An O atom (neighbours Ga at 1.84 Å (which has 4 O), Ga at 1.88 Å (5 O), Ga at 1.93 Å (5 O)) in a-Ga-Zn-O (cation ratio Ga:Zn = 5:1) (defect-free, quenched sample 8, 1 eV broadening, energy scale calibrated to ZnO's measured peak) was studied in r²SCAN with half a core hole (remark: not checked against measurements; a learned potential made the glass), where its peak cross-section of the O K-edge absorption (1st of 2 peaks) equals 1.05 Mb and its peak cross-section of the O K-edge absorption (2nd of 2 peaks) equals 1.04 Mb.
An O atom (of a hydroxyl; neighbours In at 2.12 Å (which has 6 O), In at 2.14 Å (6 O); H at 0.978 Å; 0.98 Å from the defect) at interstitial H (charge +1; as a hydroxyl; nearest metals Zn at 2.3 Å, In at 2.5 Å, In at 2.6 Å, In at 2.8 Å and In at 2.9 Å) in a-In-Zn-O (cation ratio In:Zn = 1:2) (1 eV broadening, energy scale calibrated to ZnO's measured peak) was studied in r²SCAN with a full core hole (remark: not checked against measurements; a learned potential made the glass), where its peak cross-section of the O K-edge absorption (1st of 4 peaks) equals 0.68 Mb, its peak cross-section of the O K-edge absorption (2nd of 4 peaks) equals 0.96 Mb, its peak cross-section of the O K-edge absorption (3rd of 4 peaks) equals 1.00 Mb and its peak cross-section of the O K-edge absorption (4th of 4 peaks) equals 1.06 Mb.
An O atom (neighbours In at 2.03 Å (which has 5 O), In at 2.07 Å (6 O), In at 2.09 Å (5 O)) in a-In–Ga–Zn–O with cation ratio In:Ga:Zn = 3:2:1 (defect-free, quenched sample 1, 1 eV broadening, energy scale calibrated to ZnO's measured peak) was studied in LAK with a full core hole on r²SCAN geometries (remark: not checked against measurements; a learned potential made the glass), where its peak cross-section of the O K-edge absorption (1st of 4 peaks) equals 0.74 Mb, its peak cross-section of the O K-edge absorption (2nd of 4 peaks) equals 0.59 Mb, its peak cross-section of the O K-edge absorption (3rd of 4 peaks) equals 0.67 Mb and its peak cross-section of the O K-edge absorption (4th of 4 peaks) equals 0.66 Mb.
Within r²SCAN with half a core hole, an O atom (neighbours Ga at 1.84 Å (which has 4 O), Zn at 1.94 Å (4 O), Zn at 2.20 Å (5 O), Zn at 2.40 Å (5 O); 3.26 Å from the defect) at an O vacancy (charge +2; the missing O was bonded to 2 In and 2 Zn; nearest metals Zn at 2.4 Å, In at 2.6 Å, Zn at 2.6 Å, In at 2.7 Å and In at 3.3 Å) in amorphous In-Ga-Zn oxide (In:Ga:Zn = 5:1:3) (1 eV broadening, energy scale calibrated to ZnO's measured peak) (remark: not checked against measurements; a learned potential made the glass; includes a lasting rearrangement of the glass) is found to have a peak cross-section of the O K-edge absorption (1st of 2 peaks) of 1.09 Mb and a peak cross-section of the O K-edge absorption (2nd of 2 peaks) of 1.06 Mb.
Within r²SCAN with half a core hole, an O atom (neighbours Zn at 1.99 Å (which has 5 O), In at 2.15 Å (6 O), In at 2.18 Å (5 O), Zn at 2.50 Å (5 O)) in a-InGaZnO$_4$ obtained at a quenching rate of 270 K ps⁻¹ (defect-free, quenched sample 2, 1 eV broadening, energy scale calibrated to ZnO's measured peak) (remark: not checked against measurements; a learned potential made the glass) is found to have a peak cross-section of the O K-edge absorption (1st of 5 peaks) of 0.95 Mb, a peak cross-section of the O K-edge absorption (2nd of 5 peaks) of 0.85 Mb, a peak cross-section of the O K-edge absorption (3rd of 5 peaks) of 0.99 Mb, a peak cross-section of the O K-edge absorption (4th of 5 peaks) of 0.64 Mb and a peak cross-section of the O K-edge absorption (5th of 5 peaks) of 0.42 Mb.
Within LAK with a full core hole on r²SCAN geometries, an O atom (neighbours Zn at 1.99 Å (which has 4 O), In at 2.09 Å (5 O), In at 2.14 Å (5 O), In at 2.21 Å (6 O)) in a-In-Zn-O (cation ratio In:Zn = 2:1) (defect-free, quenched sample 6, 1 eV broadening, energy scale calibrated to ZnO's measured peak) (remark: not checked against measurements; a learned potential made the glass) is found to have a peak cross-section of the O K-edge absorption (1st of 3 peaks) of 0.78 Mb, a peak cross-section of the O K-edge absorption (2nd of 3 peaks) of 0.89 Mb and a peak cross-section of the O K-edge absorption (3rd of 3 peaks) of 0.86 Mb.
Within LAK with a full core hole on r²SCAN geometries, an O atom (of a hydroxyl; neighbours Ga at 1.88 Å (which has 4 O), In at 2.14 Å (6 O); H at 0.973 Å; 0.97 Å from the defect) at interstitial H (charge +1; as a hydroxyl; nearest metals Ga at 2.4 Å, Ga at 2.6 Å, In at 2.7 Å, Ga at 2.9 Å and Ga at 3.6 Å) in a-In-Ga-O (cation ratio In:Ga = 1:5) (1 eV broadening, energy scale calibrated to ZnO's measured peak) (remark: not checked against measurements; a learned potential made the glass) is found to have a peak cross-section of the O K-edge absorption (1st of 2 peaks) of 1.79 Mb and a peak cross-section of the O K-edge absorption (2nd of 2 peaks) of 0.85 Mb.
An O atom (neighbours Ga at 1.85 Å (which has 5 O), In at 2.11 Å (6 O), In at 2.21 Å (7 O), In at 2.26 Å (5 O)) in amorphous In-Ga oxide (In:Ga = 3:1) (defect-free, quenched sample 8, 1 eV broadening, energy scale calibrated to ZnO's measured peak) was studied in r²SCAN with a full core hole (remark: not checked against measurements; a learned potential made the glass), where its peak cross-section of the O K-edge absorption (1st of 3 peaks) equals 1.14 Mb, its peak cross-section of the O K-edge absorption (2nd of 3 peaks) equals 0.89 Mb and its peak cross-section of the O K-edge absorption (3rd of 3 peaks) equals 0.66 Mb.
An O atom (of a hydroxyl; neighbours Zn at 2.05 Å (which has 4 O), In at 2.20 Å (6 O), In at 2.50 Å (6 O); H at 0.970 Å; 0.97 Å from the defect) at interstitial H (charge +1; as a hydroxyl; nearest metals Zn at 2.4 Å, In at 2.5 Å, Zn at 2.7 Å, In at 2.7 Å and Ga at 3.0 Å) in amorphous In-Ga-Zn oxide (In:Ga:Zn = 2:1:3) (1 eV broadening, energy scale calibrated to ZnO's measured peak) was studied in r²SCAN with a full core hole (remark: not checked against measurements; a learned potential made the glass; includes a lasting rearrangement of the glass), where its peak cross-section of the O K-edge absorption (1st of 2 peaks) equals 1.33 Mb and its peak cross-section of the O K-edge absorption (2nd of 2 peaks) equals 0.78 Mb.
An O atom (neighbours Zn at 2.04 Å (which has 4 O), In at 2.07 Å (6 O), In at 2.24 Å (5 O), In at 2.29 Å (5 O); 2.71 Å from the defect) at an O vacancy (charge 0; the missing O was bonded to 3 In; nearest metals In at 1.3 Å, In at 1.9 Å, In at 2.6 Å, In at 3.6 Å and Zn at 3.8 Å) in a-In–Ga–Zn–O with cation ratio In:Ga:Zn = 3:1:2 (1 eV broadening, energy scale calibrated to ZnO's measured peak) was studied in LAK with a full core hole on r²SCAN geometries (remark: not checked against measurements; a learned potential made the glass), where its peak cross-section of the O K-edge absorption (1st of 3 peaks) equals 0.79 Mb, its peak cross-section of the O K-edge absorption (2nd of 3 peaks) equals 0.84 Mb and its peak cross-section of the O K-edge absorption (3rd of 3 peaks) equals 0.45 Mb.
The mean spectrum of 8 random O atoms in a-In–Ga–Zn–O with cation ratio In:Ga:Zn = 1:4:1 (defect-free, quenched sample 8, 1 eV broadening, energy scale calibrated to ZnO's measured peak) was studied in r²SCAN with half a core hole (remark: not checked against measurements; a learned potential made the glass), where its peak cross-section of the O K-edge absorption (1st of 2 peaks) equals 1.01 Mb and its peak cross-section of the O K-edge absorption (2nd of 2 peaks) equals 1.11 Mb.
Within r²SCAN with a full core hole, an O atom (neighbours Ga at 1.85 Å (which has 5 O), Zn at 1.93 Å (5 O), In at 2.06 Å (6 O)) in a-In–Ga–Zn–O with cation ratio In:Ga:Zn = 1:2:1 (defect-free, quenched sample 8, 1 eV broadening, energy scale calibrated to ZnO's measured peak) (remark: not checked against measurements; a learned potential made the glass) is found to have a peak cross-section of the O K-edge absorption (1st of 2 peaks) of 1.07 Mb and a peak cross-section of the O K-edge absorption (2nd of 2 peaks) of 0.40 Mb.
An O atom (neighbours Zn at 1.96 Å (which has 4 O), In at 2.13 Å (5 O), In at 2.17 Å (6 O), In at 2.22 Å (5 O)) in amorphous In-Ga-Zn oxide (In:Ga:Zn = 5:1:6) (defect-free, quenched sample 7, 1 eV broadening, energy scale calibrated to ZnO's measured peak) was studied in LAK with a full core hole on r²SCAN geometries (remark: not checked against measurements; a learned potential made the glass), where its peak cross-section of the O K-edge absorption (1st of 3 peaks) equals 1.24 Mb, its peak cross-section of the O K-edge absorption (2nd of 3 peaks) equals 0.54 Mb and its peak cross-section of the O K-edge absorption (3rd of 3 peaks) equals 0.43 Mb.
Within r²SCAN with half a core hole, an O atom (of a hydroxyl; neighbours In at 2.10 Å (which has 6 O), In at 2.12 Å (6 O); H at 0.982 Å; 0.98 Å from the defect) at interstitial H (charge +1; as a hydroxyl; nearest metals In at 2.5 Å, In at 2.5 Å, In at 2.6 Å, In at 2.9 Å and Ga at 3.0 Å) in a-In-Ga-O (cation ratio In:Ga = 2:1) (1 eV broadening, energy scale calibrated to ZnO's measured peak) (remark: not checked against measurements; a learned potential made the glass) is found to have a peak cross-section of the O K-edge absorption (1st of 4 peaks) of 0.65 Mb, a peak cross-section of the O K-edge absorption (2nd of 4 peaks) of 1.35 Mb, a peak cross-section of the O K-edge absorption (3rd of 4 peaks) of 1.10 Mb and a peak cross-section of the O K-edge absorption (4th of 4 peaks) of 0.45 Mb.
An O atom (neighbours In at 2.06 Å (which has 5 O), In at 2.08 Å (5 O), In at 2.08 Å (5 O); 2.52 Å from the defect) at an O vacancy (charge +2; the missing O was bonded to 4 In; nearest metals In at 2.4 Å, In at 2.4 Å, In at 2.4 Å, In at 2.5 Å and In at 3.1 Å) in am-In$_2$O$_3$ (1 eV broadening, energy scale calibrated to ZnO's measured peak) was studied in LAK with a full core hole on r²SCAN geometries (remark: not checked against measurements; a learned potential made the glass), where its peak cross-section of the O K-edge absorption (1st of 5 peaks) equals 0.97 Mb, its peak cross-section of the O K-edge absorption (2nd of 5 peaks) equals 0.52 Mb, its peak cross-section of the O K-edge absorption (3rd of 5 peaks) equals 0.50 Mb, its peak cross-section of the O K-edge absorption (4th of 5 peaks) equals 0.54 Mb and its peak cross-section of the O K-edge absorption (5th of 5 peaks) equals 0.50 Mb.
An O atom (neighbours Ga at 1.84 Å (which has 4 O), Zn at 1.84 Å (3 O), Ga at 1.87 Å (4 O); 3.2 Å from the defect) at an O vacancy (charge +2; the missing O was bonded to 2 Ga and 1 Zn; nearest metals Ga at 1.8 Å, Zn at 1.9 Å, Ga at 2.7 Å, In at 3.1 Å and Zn at 3.1 Å) in a-In–Ga–Zn–O with cation ratio In:Ga:Zn = 1:3:6 (1 eV broadening, energy scale calibrated to ZnO's measured peak) was studied in r²SCAN with half a core hole (remark: not checked against measurements; a learned potential made the glass), where its peak cross-section of the O K-edge absorption (1st of 4 peaks) equals 0.96 Mb, its peak cross-section of the O K-edge absorption (2nd of 4 peaks) equals 1.08 Mb, its peak cross-section of the O K-edge absorption (3rd of 4 peaks) equals 0.82 Mb and its peak cross-section of the O K-edge absorption (4th of 4 peaks) equals 0.59 Mb.
An O atom (of a hydroxyl; neighbours Ga at 1.85 Å (which has 4 O), Ga at 1.93 Å (5 O); H at 1.021 Å; 1.02 Å from the defect) at interstitial H (charge +1; as a hydroxyl; nearest metals Ga at 2.3 Å, Ga at 2.3 Å, Ga at 2.5 Å, Ga at 2.5 Å and Ga at 3.1 Å) in am-Ga$_2$O$_3$ (1 eV broadening, energy scale calibrated to ZnO's measured peak) was studied in r²SCAN with a full core hole (remark: not checked against measurements; a learned potential made the glass), where its peak cross-section of the O K-edge absorption (1st of 4 peaks) equals 0.77 Mb, its peak cross-section of the O K-edge absorption (2nd of 4 peaks) equals 1.02 Mb, its peak cross-section of the O K-edge absorption (3rd of 4 peaks) equals 1.29 Mb and its peak cross-section of the O K-edge absorption (4th of 4 peaks) equals 0.46 Mb.
An O atom (neighbours Zn at 1.91 Å (which has 4 O), Zn at 1.94 Å (4 O), In at 2.01 Å (5 O); 3.25 Å from the defect) at an O vacancy (charge +2; the missing O was bonded to 1 In, 1 Ga and 1 Zn; nearest metals Zn at 2.2 Å, In at 2.2 Å, Ga at 2.3 Å, Zn at 3.3 Å and In at 3.4 Å) in amorphous In-Ga-Zn oxide (In:Ga:Zn = 4:2:3) (1 eV broadening, energy scale calibrated to ZnO's measured peak) was studied in r²SCAN with a full core hole (remark: not checked against measurements; a learned potential made the glass), where its peak cross-section of the O K-edge absorption (1st of 3 peaks) equals 0.80 Mb, its peak cross-section of the O K-edge absorption (2nd of 3 peaks) equals 0.94 Mb and its peak cross-section of the O K-edge absorption (3rd of 3 peaks) equals 0.67 Mb.
An O atom (neighbours Zn at 2.00 Å (which has 4 O), Zn at 2.02 Å (4 O), In at 2.21 Å (5 O), In at 2.34 Å (6 O)) in a-In–Ga–Zn–O with cation ratio In:Ga:Zn = 1:1:4 (defect-free, quenched sample 5, 1 eV broadening, energy scale calibrated to ZnO's measured peak) was studied in LAK with a full core hole on r²SCAN geometries (remark: not checked against measurements; a learned potential made the glass), where its peak cross-section of the O K-edge absorption (1st of 2 peaks) equals 1.13 Mb and its peak cross-section of the O K-edge absorption (2nd of 2 peaks) equals 0.75 Mb.
An O atom (neighbours Ga at 1.86 Å (which has 4 O), Ga at 1.87 Å (4 O), In at 2.10 Å (4 O)) in a-In-Ga-O (cation ratio In:Ga = 1:2) (defect-free, quenched sample 7, 1 eV broadening, energy scale calibrated to ZnO's measured peak) was studied in r²SCAN with a full core hole (remark: not checked against measurements; a learned potential made the glass), where its peak cross-section of the O K-edge absorption (1st of 3 peaks) equals 1.08 Mb, its peak cross-section of the O K-edge absorption (2nd of 3 peaks) equals 1.09 Mb and its peak cross-section of the O K-edge absorption (3rd of 3 peaks) equals 0.50 Mb.
Within r²SCAN with a full core hole, an O atom (neighbours Zn at 1.97 Å (which has 4 O), Zn at 2.01 Å (4 O), In at 2.11 Å (5 O), In at 2.22 Å (5 O)) in a-In-Zn-O (cation ratio In:Zn = 1:5) (defect-free, quenched sample 3, 1 eV broadening, energy scale calibrated to ZnO's measured peak) (remark: not checked against measurements; a learned potential made the glass) is found to have a peak cross-section of the O K-edge absorption (1st of 3 peaks) of 0.83 Mb, a peak cross-section of the O K-edge absorption (2nd of 3 peaks) of 0.85 Mb and a peak cross-section of the O K-edge absorption (3rd of 3 peaks) of 0.47 Mb.
Within LAK with a full core hole on r²SCAN geometries, an O atom (neighbours Ga at 1.81 Å (which has 4 O), Zn at 1.95 Å (4 O), Zn at 1.95 Å (4 O); 3.22 Å from the defect) at an O vacancy (charge 0; the missing O was bonded to 1 Ga and 3 Zn; nearest metals Zn at 1.4 Å, Zn at 1.8 Å, Zn at 1.9 Å, Ga at 3.0 Å and Zn at 3.4 Å) in a-Ga-Zn-O (cation ratio Ga:Zn = 1:5) (1 eV broadening, energy scale calibrated to ZnO's measured peak) (remark: not checked against measurements; a learned potential made the glass; includes a lasting rearrangement of the glass) is found to have a peak cross-section of the O K-edge absorption (1st of 3 peaks) of 1.10 Mb, a peak cross-section of the O K-edge absorption (2nd of 3 peaks) of 0.88 Mb and a peak cross-section of the O K-edge absorption (3rd of 3 peaks) of 0.39 Mb.
Within r²SCAN with a full core hole, an O atom (neighbours Ga at 1.92 Å (which has 6 O), In at 2.03 Å (4 O), In at 2.20 Å (6 O); 3.03 Å from the defect) at an O vacancy (charge 0; the missing O was bonded to 1 In and 2 Ga; nearest metals In at 1.3 Å, Ga at 1.6 Å, In at 3.5 Å, Ga at 3.5 Å and Ga at 3.5 Å) in a-In-Ga-O (cation ratio In:Ga = 1:1) (1 eV broadening, energy scale calibrated to ZnO's measured peak) (remark: not checked against measurements; a learned potential made the glass; includes a lasting rearrangement of the glass) is found to have a peak cross-section of the O K-edge absorption (1st of 4 peaks) of 0.41 Mb, a peak cross-section of the O K-edge absorption (2nd of 4 peaks) of 0.87 Mb, a peak cross-section of the O K-edge absorption (3rd of 4 peaks) of 0.78 Mb and a peak cross-section of the O K-edge absorption (4th of 4 peaks) of 0.38 Mb.
Within LAK with a full core hole on r²SCAN geometries, an O atom (neighbours Ga at 1.82 Å (which has 4 O), Ga at 1.89 Å (5 O), Zn at 2.09 Å (4 O)) in amorphous Ga-Zn oxide (Ga:Zn = 2:1) (defect-free, quenched sample 3, 1 eV broadening, energy scale calibrated to ZnO's measured peak) (remark: not checked against measurements; a learned potential made the glass) is found to have a peak cross-section of the O K-edge absorption (1st of 3 peaks) of 1.11 Mb, a peak cross-section of the O K-edge absorption (2nd of 3 peaks) of 0.69 Mb and a peak cross-section of the O K-edge absorption (3rd of 3 peaks) of 0.50 Mb.
An O atom (neighbours Ga at 1.81 Å (which has 4 O), Ga at 1.82 Å (4 O), Zn at 2.03 Å (5 O)) in a-Ga-Zn-O (cation ratio Ga:Zn = 1:1) (defect-free, quenched sample 5, 1 eV broadening, energy scale calibrated to ZnO's measured peak) was studied in r²SCAN with a full core hole (remark: not checked against measurements; a learned potential made the glass), where its peak cross-section of the O K-edge absorption (the only peak) equals 1.10 Mb.
An O atom (neighbours Ga at 1.81 Å (which has 4 O), Zn at 1.90 Å (4 O), Zn at 1.95 Å (5 O)) in amorphous Ga-Zn oxide (Ga:Zn = 1:2) (defect-free, quenched sample 2, 1 eV broadening, energy scale calibrated to ZnO's measured peak) was studied in LAK with a full core hole on r²SCAN geometries (remark: not checked against measurements; a learned potential made the glass), where its peak cross-section of the O K-edge absorption (the only peak) equals 1.09 Mb.
Within r²SCAN with half a core hole, an O atom (of a hydroxyl; neighbours Ga at 1.88 Å (which has 4 O), Ga at 1.96 Å (4 O); H at 0.991 Å; 0.99 Å from the defect) at interstitial H (charge +1; as a hydroxyl; nearest metals Ga at 2.4 Å, Ga at 2.4 Å, In at 2.9 Å, In at 3.1 Å and Ga at 3.1 Å) in a-In–Ga–Zn–O with cation ratio In:Ga:Zn = 2:2:1 (1 eV broadening, energy scale calibrated to ZnO's measured peak) (remark: not checked against measurements; a learned potential made the glass) is found to have a peak cross-section of the O K-edge absorption (1st of 2 peaks) of 0.59 Mb and a peak cross-section of the O K-edge absorption (2nd of 2 peaks) of 1.63 Mb.
Within r²SCAN with half a core hole, an O atom (of a hydroxyl; neighbours Ga at 1.98 Å (which has 4 O), In at 2.24 Å (5 O), In at 2.31 Å (6 O); H at 1.031 Å; 1.03 Å from the defect) at interstitial H (charge +1; as a hydroxyl; nearest metals In at 2.6 Å, In at 2.7 Å, Ga at 2.7 Å, In at 2.8 Å and In at 3.0 Å) in a-In–Ga–Zn–O with cation ratio In:Ga:Zn = 2:1:2 (1 eV broadening, energy scale calibrated to ZnO's measured peak) (remark: not checked against measurements; a learned potential made the glass) is found to have a peak cross-section of the O K-edge absorption (1st of 4 peaks) of 0.95 Mb, a peak cross-section of the O K-edge absorption (2nd of 4 peaks) of 0.57 Mb, a peak cross-section of the O K-edge absorption (3rd of 4 peaks) of 1.08 Mb and a peak cross-section of the O K-edge absorption (4th of 4 peaks) of 1.23 Mb.